First-principles data

crystal & space group & case & theory & mean lattice thermal conductivity at 300 K by the Boltzmann equation in a learned potential [W/(m K)] & lattice thermal conductivity in its best direction at 300 K by the Boltzmann equation in a learned potential [W/(m K)] & lattice thermal conductivity in its worst direction at 300 K by the Boltzmann equation in a learned potential [W/(m K)] & ratio of the best direction's lattice thermal conductivity to the worst's at 300 K by the Boltzmann equation in a learned potential & mean lattice thermal conductivity with one isotope of each element at 300 K by the Boltzmann equation in a learned potential [W/(m K)] & mean width of the phonons, as a share of their frequency, at 300 K by the Boltzmann equation in a learned potential [%] \\
\hline
NaScS2 & Fd-3m & temperature: 300 & Boltzmann equation in PET-MAD, on a structure that the potential relaxed and DFT didn't & 5.31 & 5.31 & 5.31 & 1.00 & 5.33 & 1.17 \\